We ran r2SCAN+rVV10 on Ca-substituted polar orthorhombic HfO$_2$ with Ca on 3.12% of cation sites, having compensating vacancies on 1.56% and uncompensated vacancies on 1.56% of its O sites (zero stress, one Hf$_{31}$CaO$_{62}$ SQS supercell, best unconstrained minimum-energy path found for switching 32 f.u.) (remark: not checked against measurements; a path that begins at a vacancy wasn't tried) and found that its ferroelectric switching barrier is 55.8 meV per formula unit.
When a trivalent silicon defect bonded to three oxygen atoms near the SiO$_2$/Si(001) interface in model 4 (at a depth of 3.3 Å in amorphous SiO$_2$ from interface 1) is calculated with r2SCAN (remark: one site in one model; shallow levels aren't counted; its depth differs with its charge), the stable charge state at the Si VBM is 1 e and the stable charge state with the Fermi level at the conduction band minimum of Si is 0.00 e.
When the polar Pca2₁ phase of ZrO$_2$ with 12.5 cat.% Y and 6.25 cat.% W (0 GPa, Zr$_{26}$Y$_4$W$_2$O$_{64}$ quasirandom supercell, single configuration) is calculated with r2SCAN+rVV10, the effective coordination of O atoms is 3.2 and the mean bond length of oxygen atoms is 2.128 Å.
When Ta(C$_2$H$_4$)(CH$_3$)$_3$Cl* → Ta(CH$_3$)$_3$Cl* + C$_2$H$_4$* on Al-terminated Al$_3$Ta(110) is calculated with harmonic transition-state theory on r2SCAN+rVV10//rev-vdW-DF2 (remark: the same calculation in rev-vdW-DF2 missed its lab check on barriers; a lower path, on which other bonds change too, may exist), the decadic logarithm of the forward rate coefficient in s⁻¹ at 200 °C is -2.6, the decadic logarithm of the forward rate coefficient in s⁻¹ at 300 °C is 0.5, the decadic logarithm of the forward rate coefficient in s⁻¹ at 400 °C is 2.7 and the log₁₀(k_−1/s⁻¹), reverse step, per site with θ = 1 for each reacting adsorbate, T = 300 °C is -4.3.
We ran B2GP-PLYP-D3(BJ)//ωB97X-D3(BJ) on the gas-phase DEA reaction SbH$_3$ + e⁻ → SbH$_2$ + H⁻ (remark: not checked against measurements) and found that its E$_{th}$ (thermochemical, 0 K) is 2.19 eV.
When gaseous NEtMe⁺ (singlet, rearranged, cation of: ethylmethylaminyl radical) is calculated with ωB97X-D3(BJ), the zero point energy (ZPE) is 3.031 eV.
We ran r2SCAN+rVV10 on the band of the umbrella of SiH3 bonded to O (one mode per cell) at the reacting site before the step O-H* + O-SiH3* → (O)2SiH2* + H2 (earlier: SiH3(NiPr2) binds at O-H and loses NiPr2 as HNiPr2) on amorphous SiO$_2$ with a surface OH density of 4.1 nm⁻² (cell area 1.5 nm²) (remark: one small patch, and a learned potential made the glass) and found that its contribution of the assigned motion to the band is 68 %.
When the reaction HfI4 → HfI3* + I* (with one of the surface's OH pulled off it and onto the Hf in the product's settled form) on Cu$_2$O(100) model of the Cu native oxide, with 5.6 bridging OH sites per nm² (1.43 nm² supercell) is calculated with optB88-vdW//r2SCAN+rVV10 (remark: r2SCAN+rVV10 missed its lab check on barriers; a lower path may exist; includes a rearrangement of the surface; the saddle covers only part of the step), the E$_{TS}$ − E$_{IS}$, with the adsorbed state as initial state (IS) is 0.45 eV.